Simulation summary

first intermediate in the aqueous cleavage of the B-N bond of B(NH2)2-NHB(NH2)2 (a cluster model of boron nitride) by HF with H3O⁺, 3 further explicit waters, etchant at 1 mol/L, its parts already together, associative path; at this point: adduct by ωB97M-V/SMD//B3LYP-D4 → Wiberg bond order between the central B and the leaving N 0.82, intrinsic atomic orbital (IAO) charge on the B center 0.86 e, IAO charge on the leaving N -0.86 e, Wiberg bond order (WBO) of the new boron–fluorine bond 0.69
third transition state in the aqueous cleavage of the B-N bond of B(NH2)(OH)-NHB(NH2)2 (a cluster model of boron nitride) by water, 3 further explicit waters, in pure water, associative path; at this point: H transfer by ωB97M-V/SMD//B3LYP-D4 → Wiberg bond order between the central B and the leaving N 0.70, intrinsic atomic orbital (IAO) charge on the B center 0.85 e, IAO charge on the leaving N -0.81 e